rutile SnO2 (P42/mnm), F on O's site; r2SCAN with HSE06 band edges; transition level below conduction band (+1/0): 0.02 eV
stannite CuZn2InSe4, H interstitial; r2SCAN with HSE06 band edges (remark: further charges may be stable); transition level above valence band (+1/-1): 1.23 eV; transition level below conduction band (+1/-1): 0.21 eV
m-zirconia, Ge–Cl defect pair (Ge_Zr–Cl_O); PBE0; transition level above valence band (+1/-1): 4.21 eV
Mg2B24C (P-4n2), interstitial H; r2SCAN with HSE06 band edges; zero phonon line (hole capture at charge 0): 2.35 eV; relaxation energy (hole capture at charge 0): 0.47 eV; emission peak if radiative (hole capture at charge 0): 1.88 eV; emission width at 300 K (hole capture at charge 0): 0.45 eV
Ta0.5V1.5GaC (P63/mmc), random alloy; r2SCAN; mixing energy: 15.5 meV/atom; interaction parameter: 0.166 eV per shared site; density: 8.30 g/cm³; volume above Vegard's law: 0.7 %
Sr8PtSi2O14(001) surface (C2, No. 5), outermost layer SrO, subsurface O, from the bulk band edges; HSE06; electron affinity: 0.35 eV
magnesium sulfate(111) surface (Cmcm, No. 63), outermost layer a half layer of Mg, subsurface O, 2 O, S and MgO; r2SCAN; filled surface states above valence top: 0.98 eV; empty surface states below conduction bottom: 0.14 eV; tensile surface stress averaged over directions: -0.6 N/m
ordered In0.75Al0.25As (P-43m, No. 215), V_Al migration, ion charge: 3, path: the easiest; HSE06 on a learned potential's paths; migration barrier by its own sites alone: 2.77 eV
Ca3SnS4(111) surface (P4/mmm, No. 123), outermost layer a half layer of SnS, subsurface CaS; r2SCAN; surface energy: 0.47 J/m²
TlTmS2 (R-3m), (0001) surface, ending in half a plane of Tl over S; r2SCAN+rVV10 (remark: 4f levels left out); calculated gap at face: 1.53 eV
Au2NbVS4(0001) surface (P-6m2, No. 187), outermost layer S, subsurface Nb; r2SCAN; work function: 5.95 eV
CdIn2SiAs4(001) surface (I-42m, No. 121), outermost layer a half layer of In, subsurface 2 As, from the bulk band edges; HSE06; electron affinity: 3.95 eV
BaLaAuTeSe2 (Cmcm, No. 63), Zr on the La site; r2SCAN+rVV10 with HSE06 band edges (remark: further charges may be stable); emission width at 300 K (hole capture at charge 0): 0.29 eV
LaPdIn2(001) surface (Cmcm, No. 63), outermost layer In, subsurface LaPd; r2SCAN; work function: 3.94 eV
Be(H2PO2)2 (P41212), O vacancy, site 8b at 0.06 0.71 0.97; r2SCAN+rVV10 with HSE06 band edges (remark: further charges may be stable); transition level above valence band (+2/0): 2.55 eV; transition level below conduction band (+2/0): 4.97 eV
gadolinium oxyorthosilicate(20-1) surface (C2/c, No. 15), outermost layer O, subsurface O; r2SCAN; outer atoms move out from slab middle (O): -0.46 Å
InTa(PO4)2(SO4) (Cc, No. 9), F on the O site, Wyckoff position 4a (0.49, 0.4, 0.68); r2SCAN with HSE06 band edges (remark: further charges may be stable); transition level above valence band (+1/0): 3.64 eV; transition level below conduction band (+1/0): 1.40 eV
M'-lutetium tantalate (P2/c, No. 13), Mg on the Lu site, at the allowed chemical potentials that minimize its formation energy; r2SCAN with HSE06 band edges (remark: further charges may be stable); formation energy with Fermi level at valence band top (charge +1): 2.57 eV; formation energy with Fermi level at valence band top (charge 0): 2.28 eV; formation energy with Fermi level at valence band top (charge -1): 3.16 eV
alpha-nickel molybdate(110) surface (C2/m, No. 12), outermost layer a half layer of O, subsurface Mo, from the bulk band edges; HSE06; ionization energy: 8.65 eV
InGeO3 (P-31m, No. 162), Cl on the O site; r2SCAN with HSE06 band edges; transition level above valence band (+1/0): 2.69 eV; transition level below conduction band (+1/0): 0.05 eV
bixbyite In2O3 (Ia-3), C on O's site next to W on In's site; r2SCAN (remark: a level of C_O–W_In may be missing); lowest energy found relative to the nearest pair (charge +1, 4.78 Å apart): 1.62 eV; lowest energy found relative to the nearest pair (charge +1, 4.98 Å apart): 2.02 eV
Ca2SnSe3(011) surface (Immm, No. 71), outermost layer a half layer of Sn, subsurface Se; r2SCAN+rVV10; tensile surface stress averaged over directions: 0.4 N/m
V6C2N(0001) surface (P-31m, No. 162), outermost layer N, subsurface 3 V and, on the other side, outermost layer 3 V, subsurface 2 C; r2SCAN; mean surface energy: 3.57 J/m²; mean tensile surface stress averaged over directions: 1.1 N/m
ordered Hg0.75Zn0.25S (P-43m, No. 215), F on the S site, at the allowed chemical potentials that minimize its formation energy; r2SCAN+rVV10 with HSE06 band edges; formation energy with Fermi level at valence band top (charge +1): -0.07 eV; formation energy with Fermi level at valence band top (charge 0): 0.98 eV; formation energy with Fermi level at valence band top (charge -1): 2.21 eV
TmFe2O4(10-14) surface (R-3m, No. 166), outermost layer O, subsurface FeO; r2SCAN (remark: 4f moments left out); moment within spheres of topmost atoms (Fe): 3.65 μB
C20H14O2 (P-1, No. 2), O vacancy; DD-RSH-CAM (remark: further charges may be stable); transition level above valence band (+1/0): 1.83 eV; transition level below conduction band (+1/0): 3.12 eV
tribarium silicate (I4/mcm, No. 140), self-trapped hole polaron; r2SCAN; trapping energy: 0.50 eV
dicalcium hexaborate (P2_1/c, No. 14), C on the O site, Wyckoff 4e, x = 0.11, y = 0.64, z = 0.03; r2SCAN with HSE06 band edges (remark: further charges may be stable); zero phonon line (electron capture at charge 0): 3.96 eV; relaxation energy (electron capture at charge 0): 1.20 eV; mean phonon energy (electron capture at charge 0): 106 meV; lower bound on the Huang Rhys factor (electron capture at charge 0): 11.4; classical barrier to nonradiative capture (electron capture at charge 0): 1.57 eV; emission peak if radiative (electron capture at charge 0): 2.75 eV
Mg3ReH7 (P6_3/mmc, No. 194), Mg–Re exchange defect, charge: 0; r2SCAN (remark: Another defect let the crystal relax to a form that is 2 meV per atom lower, so the crystal is unstable at 0 K); energy to exchange two nearby atoms: 5.16 eV
BaNdGaO4 (P2_12_12_1, No. 19), O vacancy, Wyckoff position 4a (0.24, 0.45, 0.3); r2SCAN with HSE06 band edges (remark: further charges may be stable); zero phonon line (hole capture at charge 0): 2.90 eV; relaxation energy (hole capture at charge 0): 1.14 eV; mean phonon energy (hole capture at charge 0): 48 meV; lower bound on the Huang Rhys factor (hole capture at charge 0): 23.6; classical barrier to nonradiative capture (hole capture at charge 0): 0.68 eV; emission peak if radiative (hole capture at charge 0): 1.76 eV
RbNa2TmF6 (R3), F vacancy, site 9b at 0.01 0.34 0.13, in the growth that favours it most; r2SCAN with HSE06 band edges; formation energy with Fermi level at valence band top (charge +1): -6.13 eV; formation energy with Fermi level at valence band top (charge 0): 0.93 eV; formation energy with Fermi level at valence band top (charge -1): 8.96 eV
elpasolite Cs2NaErCl6, Cl interstitial, at the allowed chemical potentials that minimize its formation energy; r2SCAN+rVV10 with HSE06 band edges; formation energy with Fermi level in mid gap: 0.89 eV